DFT results

* MgMn2Te4 (No. 141), neutral vacant Mn site, periodic cell with 28 atoms: GGA-PBEsol density of states within about 0.4 eV of the Fermi level 0.550 states/eV per atom, spin polarisation near the Fermi level 35.84 %, net spin moment of the cell 24.95 μB, largest spin moment on one atom 3.936 μB